Calculated properties

| Crystal | Case | Method | Nearest O–Nb separation [Å] |
|---|---|---|---|
| interstitial O in the subsurface of Si-terminated NbSi$_2$(10$\bar{1}$2) | O adlayer at 4.9 at./nm² (5 at./cell), most weakly held atom buried at its energetically preferred site no more than 2.15 Å down, rest of the layer still on the surface | rev-vdW-DF2 | 2.21 |